{"compound": "fcc Cu Σ11 (332)[11̄0] symmetric tilt grain boundary containing Mn solute", "system": "replacing the most tightly squeezed copper atom, one solute atom for every 1.20 nm²", "method": "r²SCAN", "remark": "this method missed its lab check", "solute binding energy relative to a substitutional site in bulk Cu, negative if bound [eV]": 0.02}